Calculated properties

r²SCAN run on S segregated to the coincidence interface between Ru(0001) and O-terminated alpha-quartz SiO2(0001), substituting for Ru 0.7 Å from the interface plane, one solute atom per 0.82 nm², matched at 13:4 surface cells, rotated by 13.9°, SiO2 strained by -0.9% and -0.9% (remark: not checked against measurements; an idealized interface, with no sites tried inside the SiO2) finished: segregation energy from a substitutional site in bulk Ru (negative if bound) = -2.24 eV
r²SCAN run on non-crystalline In–Ga–Zn oxide with [In]:[Ga]:[Zn] = 2:1:3, O atom (bonded to 2 In and 2 Zn; 3.67 Å from the defect) at interstitial H (charge -1; as H on metal; nearest metals Ga at 1.6 Å, In at 1.9 Å, Zn at 2.7 Å, Zn at 3.0 Å and Ga at 3.2 Å) (remark: such values missed their lab check; a learned potential made the glass; usually not the lowest form at this charge) finished: quadrupole coupling C_Q of ¹⁷O = -2.15 MHz, field-gradient asymmetry η = 0.67
r2SCAN+rVV10 run on isolated W adatom on Cu(100) with 25% Mg in the top layer (remark: this method missed its lab check on metal adatoms; functionals disagree on its spin; the added element's arrangement is assumed; one such structure, met by chance) finished: adsorption energy from the free atom, once it has entered or rearranged the surface = -4.883 eV
HISS run on oxygen vacancy with incorporated hydrogen near the interface between amorphous HfO2 and the amorphous SiO2 beneath it, 5.5 Å into the amorphous HfO2 from interface 1 (remark: one site in one model; a metastable level in HSE06; the passivant doesn't stay bonded at the defect; the same calculation in HSE06 missed its lab check) finished: transition level above valence band of amorphous HfO2 (+3/+2) = 4.51 eV, transition level above valence band of amorphous HfO2 (+2/+1) = 2.40 eV